First-principles data

Compound  System  Functional  Remark  Result
O interstitial in 2:1:1 (In:Ga:Zn) amorphous In-Ga-Zn oxide  site where it relaxes to a peroxide ion in the 0 charge state, one O coordinated to In at 2.12 and 2.22 Å, the other to Zn at 2.01 Å and In at 2.16 Å, Fermi level at the CBM, relative to ½O2  HISS  a learned potential made the glass; not checked against measurements, and a related check on crystals missed; a single hole may be bound too weakly; one site in one model  formation energy (charge -1) 0.06 eV
atomically adsorbed carbon on the Si termination of tetragonal WSi2(112) after preadsorption of 14.5 Si atoms per nm²  1.24 nm² surface supercell  rev-vdW-DF2  this method missed its lab check on clean surfaces; the search may have missed a lower arrangement of the layer  formation energy (against CH4(g) and H2(g)) 0.93 eV
C interstitial near the Al2O3/4H-SiC(0001) interface  3.6 Å into the 4H-SiC from interface 2, the C face, (000-1), of 4H-SiC against Al2O3, bonded to 1 C + 3 Si at charge +2, bonded to 1 C + 3 Si at charge -2, Fermi level at the VBM of 4H-SiC, against graphite  HISS  one site in one model; includes a wider rearrangement of the stack; not converged with the cell's size; not checked against measurements  formation energy (charge +1) 2.76 eV; formation energy (charge -2) 8.90 eV
OH on I/Mo(110) at an I precoverage of 6.2 atoms/nm²  1.12 nm² surface supercell  rev-vdW-DF2  this method missed its lab check on clean surfaces  formation energy (against H2O(g) and H2(g)) -1.02 eV; change in adsorption energy from the clean surface (positive if weaker) 0.39 eV
P vacancy near the HfO2/In-terminated InP(001) interface  8.0 Å into the InP from interface 1, the upper cation-terminated (001) face of InP against HfO2, at a site bonded to 4 In, Fermi level at the VBM of InP, against black P  HISS  one site in one model; not checked against measurements  formation energy (charge 0) 3.38 eV; formation energy (charge -1) 4.60 eV
Zn interstitial at the a-SiO2/a-InGaZnO4 interface, structural model 2  0.7 Å into the amorphous SiO2 from interface 1, bonded to 4 O at charge +2, bonded to 4 O at charge 0, Fermi level at the VBM of amorphous InGaZnO4, against hcp Zn  HSE06  one site in one model; includes a wider rearrangement of the stack; not converged with the cell's size; a hybrid's energy for a metal is a doubtful reference; not checked against measurements  formation energy (charge +2) -4.86 eV
CH2CH(O)CCH adsorbate on Rh(100)  -  optB88-vdW//rev-vdW-DF2  the same calculation in rev-vdW-DF2 missed its lab check  formation energy (against CH4(g), H2O(g) and H2(g)) 3.96 eV
single oxygen vacancy near the interface between (100)-oriented orthorhombic Hf0.5Zr0.5O2 and the amorphous Al2O3 beneath it  3.4 Å into the amorphous Al2O3 from interface 1, at a site bonded to 3 Al, Fermi level at the VBM of orthorhombic Hf0.5Zr0.5O2, against O2 molecules  r2SCAN  one site in one model; not checked against measurements  formation energy (charge +1) 2.95 eV; formation energy (charge 0) 6.22 eV
C_i near the nitrided SiO2/4H-SiC(11-20) interface  0.9 Å into the amorphous SiO2 from interface 2, bonded to 1 N at charge +2, bonded to 1 H + 1 O + 2 Si at charge -2, Fermi level at the VBM of 4H-SiC, against graphite  r2SCAN  one site in one model; not checked against measurements  formation energy (charge +2) 5.08 eV; formation energy (charge +1) 4.59 eV; formation energy (charge 0) 4.54 eV
CHCCHCC on the Al/Co-terminated (110) surface of CoAl at an initial I coverage of 3.3 atoms nm⁻²  0.91 nm² surface supercell  RPBE//rev-vdW-DF2  the same calculation in rev-vdW-DF2 missed its lab check on clean surfaces  formation energy (against CH4(g) and H2(g)) 8.60 eV; change in adsorption energy from the clean surface (positive if weaker) 1.02 eV
N vacancy near the interface of SiO2 on Si3N4 (model 2)  6.3 Å into the amorphous Si3N4 from interface 2, site bonded to 3 Si, E_F at the VBM of amorphous Si3N4, vs. N2 molecules  r2SCAN  one site in one model; the defect moves or rebonds away from this site; not converged with the cell's size; not checked against measurements  formation energy (charge -2) 8.41 eV; formation energy (charge -3) 11.83 eV
SiH2CH3/NiSi2(111) (Si termination, CH3 precoverage 5.2 nm⁻²)  1.15 nm² surface supercell  optB88-vdW//rev-vdW-DF2  the same calculation in rev-vdW-DF2 missed its lab check on clean surfaces  formation energy (against CH4(g), SiH4(g) and H2(g)) -0.27 eV; change in adsorption energy from the clean surface (positive if weaker) 0.25 eV
near-interface V_As in a pseudomorphic Al0.25Ga0.75As/GaAs(001) heterostructure  2.1 Å into the Al0.25Ga0.75As from interface 1, at a site bonded to 1 Al + 3 Ga, Fermi level at the VBM of GaAs, against grey As  HSE06  one site in one model; not converged with the cell's size; not checked against measurements  formation energy (charge -1) 4.45 eV; formation energy (charge -2) 5.60 eV; formation energy (charge -3) 6.67 eV
Al(CH2CHCH2)Cl adsorbed on Al-terminated NiAl(100)  -  r2SCAN+rVV10//rev-vdW-DF2  the same calculation in rev-vdW-DF2 missed its lab check  formation energy (against Al(s), CH4(g), HCl(g) and H2(g)) 0.00 eV
Al(C2H5)(EtCp) adsorbed on Al/Ru-terminated RuAl(110)  -  rev-vdW-DF2  this method missed its lab check; an adsorbate's ring lies on the surface, and has nearly left its metal; some starts fell apart, so it may be short-lived  formation energy (against Al(s), CH4(g) and H2(g)) 5.39 eV
carbon interstitial near the heterointerface of an amorphous HfO2 film on amorphous InGaZn4O7  4.3 Å into the amorphous HfO2 from interface 1, bonded to 3 O at charge +4, bonded to 1 Hf + 2 O at charge +2, Fermi level at the VBM of amorphous InGaZn4O7, against graphite  r2SCAN  one site in one model; includes a wider rearrangement of the stack; not converged with the cell's size; not checked against measurements  formation energy (charge +4) -5.49 eV; formation energy (charge +3) -2.34 eV
a Ga vacancy near the interface of SiO2 on the polar faces of Al0.25Ga0.75N  5.8 Å into the Al0.25Ga0.75N from interface 1, the metal face, (0001), of Al0.25Ga0.75N against SiO2, at a site bonded to 4 N, Fermi level at the VBM of Al0.25Ga0.75N, against α-Ga  HSE06  one site in one model; a broken-symmetry spin state; a hybrid's energy for a metal is a doubtful reference; not checked against measurements  formation energy (charge +1) 6.98 eV; formation energy (charge 0) 7.62 eV
CHCHCCHCCH adsorbate on Ir(100)  -  RPBE//rev-vdW-DF2  the same calculation in rev-vdW-DF2 missed its lab check  formation energy (against CH4(g) and H2(g)) 6.68 eV
aluminum substituting for hafnium near the interface of amorphous HfO2 on amorphous Al2O3  1.1 Å into the amorphous HfO2 from interface 2, at a site bonded to 6 O, Fermi level at the VBM of amorphous HfO2, against fcc Al and hcp Hf  r2SCAN  one site in one model; not checked against measurements  formation energy (charge 0) 3.78 eV; formation energy (charge -1) 4.19 eV
CH2CHCC adsorbed on Al-terminated Ni2Al3(10-11)  -  RPBE//rev-vdW-DF2  the same calculation in rev-vdW-DF2 missed its lab check  formation energy (against CH4(g) and H2(g)) 5.24 eV
Rh(PF3) on Al/Rh-terminated RhAl(110) with 11.9 preadsorbed Al atoms/nm²  1.01 nm² surface supercell  r2SCAN+rVV10//rev-vdW-DF2  the same calculation in rev-vdW-DF2 missed its lab check on clean surfaces  formation energy (against Rh(s), HF(g), PH3(g) and H2(g)) -4.87 eV; change in adsorption energy from the clean surface (positive if weaker) -2.41 eV
cyclo[CCCH2CHCCHCH2CH] adsorbed on Pt(111)  -  rev-vdW-DF2  this method missed its lab check  formation energy (against CH4(g) and H2(g)) 7.86 eV
CH3O adsorbed on Ru(0001) precovered with 1.9 chd per nm²  1.59 nm² cell, chd: 1,3-cyclohexadiene  RPBE//rev-vdW-DF2  the same calculation in rev-vdW-DF2 missed its lab check on clean surfaces  formation energy (against CH4(g), H2O(g) and H2(g)) 1.43 eV
CH3CHCHC adsorbed on the Co/Si termination of CoSi2(110)  -  rev-vdW-DF2  this method missed its lab check  formation energy (against CH4(g) and H2(g)) 3.85 eV
single hydrogen atom at an oxygen vacancy site in amorphous In-Al-Zn oxide, cation ratio In:Al:Zn = 3:1:2  averaged across sites, E_F at the CBM, relative to half the O2 and half the H2 energies  HISS  a learned potential made the glass; not checked against measurements; some of its traps are shallow in r2SCAN, and may ionise in a larger cell; at some sites another trap is over 1 eV lower  formation energy (charge -1) 4.45 eV
O vacancy near the HfO2/Ga-terminated GaAs(001) interface  2.3 Å into the amorphous HfO2 from interface 2, the lower cation-terminated (001) face of GaAs against HfO2, at a site bonded to 3 Hf, Fermi level at the VBM of GaAs, against O2 molecules  HSE06  one site in one model; the defect moves or rebonds away from this site; a charge may be bound only by the small cell; not checked against measurements  formation energy (charge +1) 4.47 eV
substitutional N on the O site in amorphous Ga-Zn-O (Ga:Zn = 5:1)  relative to half a molecule each of N2 and O2, electron chemical potential at the CBM, O site originally bonded to Ga at 1.84, 1.88 and 1.90 Å  HSE06  a learned potential made the glass; not checked against measurements, and a related check on crystals missed; one site in one model  formation energy (charge +1) 6.45 eV; formation energy (charge -1) 3.06 eV
chlorine interstitial near the heterointerface of an amorphous HfO2 film on amorphous In3GaZn2O8  0.3 Å into the amorphous In3GaZn2O8 from interface 2, bonded to 1 O + 1 Zn at charge +1, bonded to 2 Hf + 1 Zn at charge -1, Fermi level at the VBM of amorphous In3GaZn2O8, against Cl2 molecules  HISS  one site in one model; includes a wider rearrangement of the stack; the defect moves or rebonds away from this site; not converged with the cell's size; not checked against measurements  formation energy (charge -1) 4.27 eV
Mo((CH3)3CN)2(N(CH3)2) adsorbed on Si-terminated Mo5Si3(110)  -  RPBE//rev-vdW-DF2  the same calculation in rev-vdW-DF2 missed its lab check  formation energy (against Mo(s), CH4(g), NH3(g) and H2(g)) 10.96 eV
interstitial hydrogen near the interface between GeO2 and Ge(001)  2.5 Å into the Ge from interface 2, bonded to 1 O at charge +1, bonded to 1 Ge at charge -1, Fermi level at the VBM of Ge, against H2 molecules  HISS  one site in one model; includes a wider rearrangement of the stack; not checked against measurements  formation energy (charge 0) 1.67 eV; formation energy (charge -1) 2.05 eV
SiH3SiH2 adsorbed on Si-terminated TaSi2(10-12) precovered with 7.9 Br per nm²  1.53 nm² cell  optB88-vdW//rev-vdW-DF2  the same calculation in rev-vdW-DF2 missed its lab check on clean surfaces; the surface itself rearranges; an adsorbed state may be short-lived; the layer has a lower arrangement that the search missed; may include a further rebuilding of the surface  formation energy (against SiH4(g) and H2(g)) 0.58 eV
interstitial O near the interface of amorphous La2O3 on amorphous SiO2  4.4 Å into the amorphous La2O3 from interface 1, bonded to 2 La + 1 Si at charge +2, bonded to 2 La + 1 Si at charge -2, Fermi level at the VBM of amorphous La2O3, against O2 molecules  r2SCAN  one site in one model; includes a wider rearrangement of the stack; the defect moves or rebonds away from this site; not checked against measurements  formation energy (charge -1) 1.23 eV